Calculated properties

Q: What does PET-MAD-S 1.6+D3(BJ) (machine-learned potential) give for AsClSe (No. 12)?
A: The volume is 25 Å³/atom.

Task: estimate the LDA result for ordered W0.375Mo0.625 (No. 229).
Answer: density of states within about 0.2 eV of the Fermi level 0.564 states/eV per atom

Task: estimate the MACE-MPA-0 (machine-learned potential) result for ordered In0.25Ga0.75Sb0.75As0.25 (No. 25) (+1.5% uniaxial strain along [100], other dimensions held) (remark: without LO-TO splitting).
Answer: highest zone-center phonon 214 cm-1

Q: What does MS1 give for Pb3SSe3Zn (No. 38)?
A: The formation energy is -0.4 eV/atom.

Task: estimate the PBEsol+D3(BJ) result for AuKSe2 (No. 127) (remark: doubtful: it includes the strain energy of another functional's geometry).
Answer: formation energy -0.5 eV/atom

Task: estimate the OFR2 result for CMgNiRh2 (No. 123) (-2.4% biaxial strain in the (110) plane).
Answer: volume 12 Å³/atom

Task: estimate the LDA result for Ba3SnO (Pm-3m) (on the lattice of Sr3SnO).
Answer: density of states within about 0.2 eV of the Fermi level 0.268 states/eV per atom

Q: What does PBEsol give for Mo2Ru3Al2Rh (Amm2)?
A: The elastic Debye temperature is 446.5 K.

Task: estimate the PBEsol result for Ti2Pt2S7Te (Cm).
Answer: bulk modulus 50 GPa

Task: estimate the r2SCAN result for CSiY3 (No. 221).
Answer: lowest optical phonon at the zone centre (negative if imaginary) 122.5 cm⁻¹

Experimentally, Br4K2Pd (P4/mmm) has a density of 3.559 g/cm³.
Q: What does r2SCAN give for Br4K2Pd (No. 139)?
A: The density is 3.505 g/cm³, the mean distance to the nearest neighbour is 2.729 Å, the lattice constant a is 7.443 Å, the lattice constant c is 8.623 Å and the mean distance from the K site to its 8 nearest neighbours is 3.406 Å.

Task: estimate the HSE06 result for GaN5Y4 (No. 71).
Answer: calculated smallest direct gap 1.960 eV

Task: estimate the optB86b-vdW result for In4PdSb (No. 12) (remark: doubtful: it includes the strain energy of another functional's geometry).
Answer: formation energy 0.0 eV/atom

Task: estimate the r2SCAN result for Al2Ru (No. 139) (remark: without LO-TO splitting).
Answer: highest zone-center phonon 456 cm-1

Q: What does MACE-MPA-0 (machine-learned potential) give for Au4GaSc2Zn (No. 123)?
A: The formation energy is -0.6 eV/atom.

Task: estimate the HSE06 result for Na2Hf3ZrN6 (Cm) (remark: doubtful: it includes the strain energy of another functional's geometry).
Answer: energy of mixing from NaHf2N3 and NaZr2N3 in the P-3m1 structure 0.219 meV/atom

Q: What does r2SCAN give for AgCdSn (I4mm) (remark: doubtful)?
A: The mean Fermi velocity is 10.97 10⁵ m/s.

Q: What does r²SCAN+D3(BJ) give for ClF3 (No. 36) (remark: doubtful: it relaxed to a cell whose proportions differ from the given one's by over 8%)?
A: The lowest optical phonon at the zone centre (negative if imaginary) is 76.29 cm⁻¹.

Q: What does r2SCAN give for ordered Cd0.5Zn0.5Se (No. 160) (-1% biaxial strain in the (0001) plane)?
A: The energy relative to the unstrained cell is 1.804 meV/atom and the mean in-plane stress, positive in tension is -1.033 GPa.

Q: What does r2SCAN give for Mg2TaTi (No. 123) (on the lattice of TiTaIn2)?
A: The mean distance to the nearest neighbour is 2.948 Å and the mean distance from the Mg site to its 12 nearest neighbours is 3.002 Å.

Q: What does MACE-MPA-0 (machine-learned potential) give for GeInLaSi (No. 156)?
A: The volume is 25 Å³/atom.

Task: estimate the WC result for triclinic double perovskite MgMoO6Sr2 (remark: doubtful: it includes the strain energy of another functional's geometry).
Answer: formation energy -2.7 eV/atom

Experiment gives RuSe2 (pyrite, Pa-3) an optical gap of 1.0 eV (polycrystal).
Q: What does HSE03 give for RuSe2 (Pnnm)?
A: The calculated band gap is 1.4 eV.

Q: What does HSE06 give for AuCdCuGeTe4 (No. 82)?
A: The volume is 30 Å³/atom.